Calculated properties

With transition-state theory on rev-vdW-DF2//r²SCAN+rVV10 (no better than guessing on published processes), we obtain for the initial uptake of bis(cyclopentadienyl)dimethylhafnium with no inhibitor on pristine Cu(111) compared to a-Ta2O5 with a surface OH density of 4.7 per nm² (p_precursor = 10 Pa) (remark: this method missed its lab check on sticking probabilities; first steps on ideal surfaces, not a film's selectivity; one patch of a glass that a learned potential made; the limits are for a further step that takes 1 s or no time; the slab has a lower form; this approach missed its lab check on selectivity; uptake on Cu(111) may be too high; uptake on Ta2O5 may be too high) a lower limit of log10 r_uptake(Cu(111)) − log10 r_uptake(Ta2O5) at 150 °C of -12.9, a lower limit of log10 r_uptake(Cu(111)) − log10 r_uptake(Ta2O5) at 250 °C of -11.8, a lower limit of log10 r_uptake(Cu(111)) − log10 r_uptake(Ta2O5) at 350 °C of -10.5, an upper limit of log10 of the uptake rate on Cu(111) over that on Ta2O5 at 150 °C of -7.3, an upper limit of log10 of the uptake rate on Cu(111) over that on Ta2O5 at 250 °C of -7.0 and an upper limit of log10 of the uptake rate on Cu(111) over that on Ta2O5 at 350 °C of -6.5.